| formula | symmetry | system | functional | remark | heat of formation [eV per atom] |
|---|---|---|---|---|---|
| CuAg | No. 166 | - | r2SCAN | - | 0.14 |
| AgCo | No. 166 | FM | HSE06 | doubtful: it includes the strain energy of another functional's geometry | 0.31 |
| In3O | No. 182 | - | MS0 | - | -0.36 |
| TiIr | P4/mmm | - | WC | doubtful: it includes the strain energy of another functional's geometry | -0.86 |
| Cd2Mg4S3Se3 | P3m1 | - | PET-MAD-S 1.6+D3(BJ) (machine-learned potential) | - | -1.32 |
| NbMo3SSe7 | P3m1 | - | rVV10 | - | -0.68 |
| YSbO4 | No. 141 | - | HSE06 | doubtful: it includes the strain energy of another functional's geometry | -2.35 |
| Nb3HfSi2Sn2 | P-6m2 | - | PBEsol | - | -0.32 |
| Ta2Si3C2Ge3 | No. 160 | - | r2SCAN | - | 0.42 |
| Rb8SeSTe2 | No. 10 | - | SCAN+rVV10 | doubtful: it includes the strain energy of another functional's geometry | -1.18 |
| Pb2ZnSnS4 | Pmm2 | - | SevenNet-0 (machine-learned potential) | - | -0.46 |
| Be2Cd5Se2Te5 | No. 160 | - | PBEsol | - | -0.33 |
| HgGa2SSe3 | P1 | - | HSE06 | - | -0.62 |
| Ti4ZrSe10 | No. 164 | - | r²SCAN-L | doubtful: it includes the strain energy of another functional's geometry | -1.27 |
| BaSrCa2S8 | P422 | - | PBEsol+D3(BJ) | doubtful: it includes the strain energy of another functional's geometry | -1.61 |
| Ba3Sc4O9 | R-3 | - | HSE06 | doubtful: it includes the strain energy of another functional's geometry | -3.41 |
| ZnPbSSe | No. 160 | - | r2SCAN | - | -0.63 |
| HgGeSe | No. 31 | - | PET-OMAD-S (machine-learned potential) | - | -0.12 |
| Hg8S3Se4Te | No. 123 | - | PBEsol | - | -0.06 |
| SrAu2Se2 | C2/c | - | PET-OMat-S (machine-learned potential) | doubtful | -0.76 |
| Ti5Cd2 | C2/m | - | RPA@r²SCAN | - | 0.04 |
| GaIn3S4Te2 | No. 8 | - | PBEsol | - | -0.41 |
| Ag2POF5 | No. 44 | - | SevenNet-0+D3(BJ) (machine-learned potential) | - | -1.70 |
| AlZnAgPd | No. 215 | - | MACE-MPA-0 (machine-learned potential) | - | -0.40 |